We ran PBEsol on Pb2CGe [P-4m2] (remark: doubtful) and found that its Fermi velocity averaged over the Fermi surface is 4.131 10⁵ m/s. We ran PBE+D3 on rock-salt AgF [Fm-3m] and found that its Fermi velocity averaged over the Fermi surface is 1.999 10⁵ m/s. When MnTe [P63/mmc] (at 1 GPa) is calculated with PBEsol, the Fermi velocity averaged over the Fermi surface is 3.211 10⁵ m/s and the highest spin magnetic moment among all atomic sites is 3.658 μ_B. As measured, MnTe (NiAs type, P63/mmc) at ambient pressure has an ordered moment of 5 μB (for Mn). When P2 Si1 Sr1 [P3m1, No. 156] is calculated with LDA, the Fermi velocity averaged over the Fermi surface is 2.050 10⁵ m/s. When hexagonal close-packed Mo is calculated with PW91 (remark: doubtful), the Fermi velocity averaged over the Fermi surface is 4.977 10⁵ m/s. We ran LDA on In1 Te1 [P6_3/mmc, No. 194] (remark: doubtful) and found that its Fermi velocity averaged over the Fermi surface is 7.157 10⁵ m/s. When L12 Fe3Au is calculated with LDA (remark: doubtful), the Fermi velocity averaged over the Fermi surface is 3.035 10⁵ m/s. When LuTl3 [Pm-3m] (on the lattice of LaTl3) is calculated with PBE, the Fermi velocity averaged over the Fermi surface is 6.221 10⁵ m/s, the Drude ħω_p (rms average over x, y and z) is 6.526 eV and the orientation-averaged ρλ product is 10.12 10⁻¹⁶ Ω m². We ran PBEsol on Pd1 S2 [P-3m1, No. 164] (external pressure of 3 GPa) (remark: doubtful) and found that its Fermi velocity averaged over the Fermi surface is 4.797 10⁵ m/s. We ran r2SCAN on L12 TiAl3 (remark: doubtful) and found that its Fermi velocity averaged over the Fermi surface is 5.325 10⁵ m/s. When Hf1 Si2 Ti1 [Cmmm, No. 65] is calculated with WC (remark: doubtful), the Fermi velocity averaged over the Fermi surface is 3.756 10⁵ m/s. We ran revPBE on Hf1 Mo1 N2 [P-6m2, No. 187] (fixed HfZrN2 cell) (remark: doubtful) and found that its Fermi velocity averaged over the Fermi surface is 3.143 10⁵ m/s. When hcp Ir [P63/mmc] (at 10 GPa) is calculated with r2SCAN (remark: doubtful), the Fermi velocity averaged over the Fermi surface is 5.599 10⁵ m/s. When Bi1 Cd2 Cl1 [R3m, No. 160] (fixed Hg2BiCl cell) is calculated with PBE (remark: doubtful), the Fermi velocity averaged over the Fermi surface is 3.210 10⁵ m/s. When CsCl-type PdMg [Pm-3m, No. 221] is calculated with r2SCAN (remark: doubtful), the Fermi velocity averaged over the Fermi surface is 6.835 10⁵ m/s. We ran PBE+D3(BJ) on Pt1 S1 Te1 [P3m1, No. 156] (remark: doubtful) and found that its Fermi velocity averaged over the Fermi surface is 4.593 10⁵ m/s, its intraband plasma frequency ωp (E ∥ ab) is 3.288 eV and its in-plane ρλ product is 26.94 10⁻¹⁶ Ω m². When CrB-type CaSi [Cmcm] is calculated with PBE+D3(BJ) (remark: doubtful), the Fermi velocity averaged over the Fermi surface is 3.744 10⁵ m/s. When rock salt ZrN [Fm-3m, No. 225] is calculated with LDA (remark: doubtful), the Fermi velocity averaged over the Fermi surface is 10.59 10⁵ m/s. We ran PBEsol on epsilon-TiH2 (remark: doubtful) and found that its Fermi velocity averaged over the Fermi surface is 2.404 10⁵ m/s. When Ag1 Ga1 [R-3m, No. 166] (fixed AgAl cell) is calculated with PBE (remark: doubtful), the Fermi velocity averaged over the Fermi surface is 10.81 10⁵ m/s. We ran AM05 on Cd1 Mn1 O2 [R-3m, No. 166] and found that its Fermi velocity averaged over the Fermi surface is 2.423 10⁵ m/s and its highest spin magnetic moment among all atomic sites is 4.113 μ_B. We ran PBE on Bi2 Hg1 Si1 [P3m1, No. 156] (external pressure of 3 GPa) (remark: doubtful) and found that its Fermi velocity averaged over the Fermi surface is 4.892 10⁵ m/s. When N1 Ti1 is calculated with AM05 (remark: doubtful), the Fermi velocity averaged over the Fermi surface is 7.436 10⁵ m/s. When Ag1 Co1 In1 Pd1 [P3m1, No. 156] is calculated with PBE, the Fermi velocity averaged over the Fermi surface is 2.667 10⁵ m/s.